Simulation summary

Q: What does r²SCAN+rVV10 give for P21/c LaTaO4(001) on Pnma YScO3(100), fit 3?
A: The W_sep is 1.64 J m-2, the shortest nearest-neighbour distance across the interface is 1.98 Å and the interface dipole is 0.414 eV.

Q: What does r²SCAN+rVV10 give for a film of SiGe(110) on strontium pyroniobate (010)?
A: The W_sep is 1.18 J m-2, the shortest nearest-neighbour distance across the interface is 1.72 Å and the interface dipole is 1.23 eV.

Q: What does r²SCAN+rVV10 give for P4/mbm Nb3B2(100) on P63/mcm Ti5Si3(10-11)?
A: The W_sep is 4.38 J m-2, the shortest nearest-neighbour distance across the interface is 2.09 Å and the ΔΦ (Nb3B2 relative to Ti5Si3) is 0.354 eV.

Task: estimate the r²SCAN+rVV10 result for a film of beryllium telluride (111)B on PbTi3O7(001).
Answer: W_sep 1.38 J m-2, shortest nearest-neighbour distance across the interface 1.55 Å and interface dipole 0.679 eV

Q: What does r²SCAN+rVV10 give for a film of AgScSe2(0001) on Ag3PSe4(010)?
A: The W_sep is 0.781 J m-2, the shortest nearest-neighbour distance across the interface is 2.56 Å and the interface dipole is -1.16 eV.

Q: What does r²SCAN+rVV10 give for a film of GST124(0001) on strontium oxide (100)?
A: The W_sep is 0.343 J m-2, the shortest nearest-neighbour distance across the interface is 3.50 Å and the interface dipole is 0.654 eV.

Q: What does r²SCAN+rVV10 give for C2/m TaAs2(10-1) on R-3m Ba3P2O8(01-15) (remark: this method failed a lab check: work of separation)?
A: The W_sep is 0.473 J m-2.

Q: What does r²SCAN+rVV10 give for CuAu(101)/W-terminated tungsten carbide (0001)?
A: The W_sep is 3.95 J m-2, the work of adhesion (limited to the metal's work of cohesion) is 2.81 J m-2, the contact angle is 0 degrees and the vertical distance across the interface is 2.23 Å.